{"formula": "Nb₂Mo₂CN₃", "sg": "#10", "case": "uniaxial strain ∥ [010]: -1%", "xc": "PBEsol", "V/N [Å^3/atom]": 10.2}
{"formula": "Li₄Na₂HgPb", "sg": "#123", "xc": "SCAN", "V/N [Å^3/atom]": 20.3}
{"formula": "Cs₂HfS₃", "sg": "#11", "case": "uniaxial strain ∥ [001]: -1.5%", "xc": "SevenNet-l3i5 (machine-learned potential)", "total energy per atom referenced to zero strain [meV atom⁻¹]": 0.737, "tension-positive uniaxial stress [GPa]": -0.509}
{"formula": "ordered Sn₀.₅Si₀.₅O₂", "sg": "#65", "case": "uniaxial strain ∥ [100]: +1.6%", "xc": "rigid-ion Morse (force field)", "total energy per atom referenced to zero strain [meV atom⁻¹]": 2.430, "tension-positive uniaxial stress [GPa]": 4.785}
{"formula": "ordered Cd₃P₀.₅As₁.₅", "sg": "#166", "xc": "PBEsol", "V/N [Å^3/atom]": 24.9}
{"formula": "Y3Sc3GaN7", "sg": "R3m", "xc": "LDA", "remark": "doubtful: the gap is so narrow that the bands may be crossed or inverted", "calculated Eg^dir [eV]": 0.845}
{"formula": "MoSTe", "sg": "#160", "case": "-3% isotropic strain within the (0001) plane", "xc": "PBE+D3(BJ)", "V/N [Å^3/atom]": 19.4}
{"formula": "LaNiZn₂", "sg": "#65", "xc": "PBEsol", "formation energy from the elements [eV atom⁻¹]": -0.35}